compound, symmetry, experiment, method, cell length a [Å], c-axis lattice parameter [Å], volumetric mass density [g/cm³], mean NN distance [Å], shortest bond length from Se to its first coordination sphere [Å], maximum first-shell bond length around selenium [Å]
hexagonal niobium diselenide, "P63/mmc, #194", "a = 3.44, c = 25.24 Å (4H, phase reported at Nb excess x 0.05-0.17); NbSe2 (2H, P63/mmc): density = 6.3 g/cm³", r2SCAN+D3(BJ), 3.469, 24.94, 6.410, 2.596, 2.596, 2.597